Ba3Sb4 in Fdd2 by r2SCAN+rVV10 shifted to the HSE06 gap -> zero-frequency electronic refractive index 3.35, high-frequency dielectric constant 11.2, refractive index n (λ = 589 nm) 3.11, static electronic birefringence 0.480, birefringence at 589 nm 0.379, direct absorption edge (α = 1 μm⁻¹) 1.11 eV
Ca4NF5 in Immm by r2SCAN shifted to the HSE06 gap -> zero-frequency electronic refractive index 1.68, high-frequency dielectric constant 2.82, refractive index n (λ = 589 nm) 1.71, static electronic birefringence 0.031, birefringence at 589 nm 0.040, Abbe number 25
CaO₄Re in Pbcn by r2SCAN shifted to the HSE06 gap -> zero-frequency electronic refractive index 2.36, high-frequency dielectric constant 5.55, refractive index n (λ = 589 nm) 1.66, static electronic birefringence 0.381, birefringence at 589 nm 0.378, direct absorption edge (α = 1 μm⁻¹) 1.63 eV
Ba₃Bi₂O in Pbam by r2SCAN shifted to the HSE06 gap + SOC -> zero-frequency electronic refractive index 3.30, high-frequency dielectric constant 10.9, refractive index n (λ = 589 nm) 2.99, static electronic birefringence 0.704, birefringence at 589 nm 0.391, direct absorption edge (α = 1 μm⁻¹) 0.60 eV
CrPO4 in P-1 by r2SCAN+U shifted to the HSE06 gap -> zero-frequency electronic refractive index 1.76, high-frequency dielectric constant 3.10, refractive index n (λ = 589 nm) 1.79, static electronic birefringence 0.108, birefringence at 589 nm 0.120, Abbe number 34
Ag₂O₄PTl in I222 by r2SCAN shifted to the HSE06 gap -> zero-frequency electronic refractive index 2.07, high-frequency dielectric constant 4.27, refractive index n (λ = 589 nm) 2.14, static electronic birefringence 0.113, birefringence at 589 nm 0.144, Abbe number 19
HgNO₂ in P2₁/c by r2SCAN+rVV10 shifted to the HSE06 gap -> zero-frequency electronic refractive index 2.08, high-frequency dielectric constant 4.34, refractive index n (λ = 589 nm) 2.20, static electronic birefringence 0.417, birefringence at 589 nm 0.500, Abbe number 12
Bi₂K₂S₆Sn in C2/m by r2SCAN shifted to the HSE06 gap + SOC -> zero-frequency electronic refractive index 2.68, high-frequency dielectric constant 7.19, refractive index n (λ = 589 nm) 3.12, static electronic birefringence 0.346, birefringence at 589 nm 0.604, direct absorption edge (α = 1 μm⁻¹) 2.19 eV
Cl₆H₈N₂Pd in P2₁/c by r2SCAN+rVV10 shifted to the HSE06 gap -> zero-frequency electronic refractive index 2.08, high-frequency dielectric constant 4.33, refractive index n (λ = 589 nm) 2.29, static electronic birefringence 0.019, birefringence at 589 nm 0.031, direct absorption edge (α = 1 μm⁻¹) 2.67 eV
Br₄Cl₂ThTl₂ in C2/m by r2SCAN shifted to the HSE06 gap + SOC -> zero-frequency electronic refractive index 2.01, high-frequency dielectric constant 4.04, refractive index n (λ = 589 nm) 2.08, static electronic birefringence 0.048, birefringence at 589 nm 0.053, Abbe number 20
α-FeNaO₂ in R-3m by r2SCAN+U shifted to the HSE06 gap -> zero-frequency electronic refractive index 1.99, high-frequency dielectric constant 3.97, refractive index n (λ = 589 nm) 2.07, static electronic birefringence 0.187, birefringence at 589 nm 0.227, Abbe number 17
AsCl₂IZn₃ in Pm by r2SCAN+rVV10 shifted to the HSE06 gap -> zero-frequency electronic refractive index 2.18, high-frequency dielectric constant 4.77, refractive index n (λ = 589 nm) 2.31, static electronic birefringence 0.120, birefringence at 589 nm 0.178, direct absorption edge (α = 1 μm⁻¹) 2.62 eV